Computed values

Crystal & Space group & System & Functional & Remark & Pressure coefficient of the transition level's height above the valence band (0/-1) [meV/GPa] & Pressure coefficient of the transition level's depth below the conduction band (0/-1) [meV/GPa] \\
\hline
rhombohedral lanthanum aluminum oxide & R-3c, rhombohedral & Co_Al, ground-state structure at each charge state q & r2SCAN meta-GGA & rough, as the host's stress is far from linear; not checked against measurements & 52 & -58 \\
low quartz (silicon dioxide) & - & (Mg_Si + Mg_Si) complex, ground-state structure at each charge state q & DD-r²SCAN & depends on the cell's size; not checked against measurements & 47 & 82 \\